Q: What does DFT-r2SCAN give for the (011) surface of In2HfO5 (No. 62)?
A: The surface energy γ is 1.02 J/m2.

Q: What does r2SCAN, from the optical spectrum give for SmPtGe2 (Immm)?
A: The ω_p,intra is 3.48 eV.

Task: estimate the DFT-r2SCAN result for Ac3S4 (No. 65).
Answer: enthalpy of formation -2.34 eV atom⁻¹

Task: estimate the r2SCAN with the gap of HSE06, with independent particles result for zinc blende aluminum nitride.
Answer: imaginary part of the film's refractive index at 193 nm 0.22 and thin-film refractive index (n) at λ = 193 nm 2.69

Task: estimate the phonons alone in r2SCAN, at 300 K result for Pr2Ir3Si5 (No. 72).
Answer: r2SCAN electron mean free path at 300 K 3.9 nm

Task: estimate the DFT-r2SCAN result for the (221) surface of HfNi4As2 (No. 136) (NSP calculation).
Answer: surface energy γ 1.53 J/m2

Task: estimate the DFT-r2SCAN result for the (210) surface of MnNiAs (Pnma).
Answer: surface energy γ 0.91 J/m2

Q: What does DFT-PBEsol give for La4ThSb5 (No. 87)?
A: The bulk modulus B_0 is 64 GPa.

Task: estimate the r2SCAN+U result for BaCu3O4 (No. 65).
Answer: enthalpy of formation -1.35 eV atom⁻¹

Q: What does r2SCAN+rVV10 give for SrSc2S4 (No. 62)?
A: The calculated bandgap is 1.66 eV.

Task: estimate the DFT-r2SCAN result for CeZr7O16 (No. 115).
Answer: a-axis lattice thermal conductivity at 300 K (r2SCAN, phonon BTE) 2.88 W m-1 K-1, phonon thermal conductivity along b at 300 K from r²SCAN Boltzmann transport calculations 2.88 W m-1 K-1, r2SCAN BTE lattice thermal conductivity along c at 300 K 2.72 W m-1 K-1, Λ at κ_cum/κ_L = 0.5 (r2SCAN phonon BTE, 300 K) 4.1 nm, isotopically pure average lattice thermal conductivity at 300 K (r2SCAN, BTE) 2.84 W m-1 K-1 and four-phonon (4ph) share of scattering among the phonons responsible for heat transport at 300 K from the Peierls–Boltzmann equation in r2SCAN 11.5 %

Task: estimate the r2SCAN+U result for NH4Cu(HSeO3)2Cl (No. 19).
Answer: bulk modulus B_0 32 GPa

Q: What does DFT-r2SCAN give for LuNbC2 (R-3m)?
A: The magnetic moment is 0.00 Bohr magnetons per atom.

Q: What does DFT-r2SCAN give for the (001) surface of Li2MgCl4 (No. 74)?
A: The surface energy γ is 0.32 J/m2.

Q: What does DFT-r2SCAN give for Mo3B4 (No. 71)?
A: The ρ_ph(300 K) along the most conductive axis is 20.37 micro-ohm cm.

Task: estimate the DFT-r2SCAN result for Pd6S (No. 163).
Answer: D_calc 10.38 g/cm³, energy relative to the most stable decomposition products 4 meV atom⁻¹, E_coh 4.09 eV atom⁻¹ and DOS(E_F) 0.57 per eV per atom

Q: What does r2SCAN+rVV10 give for Sr3CeS7 (No. 44)?
A: The D_calc is 3.79 g/cm³, the energy relative to the most stable decomposition products is 3 meV atom⁻¹ and the E_coh is 4.81 eV atom⁻¹.

Q: What does DFT-HSE06 give for Ag3Hg2In3Te8 (No. 81)?
A: The calculated bandgap is 0.69 eV.

Q: What does DFT-HSE06 give for BiCu3Se4 (No. 8)?
A: The calculated bandgap is 0.00 eV.

Q: What does DFT-r2SCAN give for Y3ZnS2 (No. 63)?
A: The mean atomic volume is 21.9 A^3/atom.

Q: What does r2SCAN+rVV10 give for Na4PbSi2Se6 (No. 5)?
A: The enthalpy of formation is -1.01 eV atom⁻¹.

Q: What does r2SCAN+rVV10 give for CdGaSbTe (R3m)?
A: The D_calc is 5.72 g/cm³, the energy relative to the most stable decomposition products is 42 meV atom⁻¹ and the E_coh is 2.73 eV atom⁻¹.

Task: estimate the r2SCAN+U result for Al2V2O7 (No. 15) (remark: without scattering by spins).
Answer: κ_ph,a (300 K, r2SCAN+U BTE) 4.86 W m-1 K-1, r2SCAN+U phonon thermal conductivity in the b direction at 300 K from the Boltzmann transport equation 5.02 W m-1 K-1, r²SCAN+U Boltzmann transport lattice thermal conductivity κ_lat along [001] at 300 K 4.58 W m-1 K-1, maximum directional κ_L at 300 K from the r2SCAN+U phonon Boltzmann transport equation 5.02 W m-1 K-1 and orientation-averaged κ_ph at 300 K with all elements monoisotopic (Boltzmann transport, r2SCAN with a Hubbard U correction) 4.77 W m-1 K-1

Q: What does linear response in r2SCAN give for Sc6SiS5 (No. 12)?
A: The electron-phonon coupling constant is 0.39.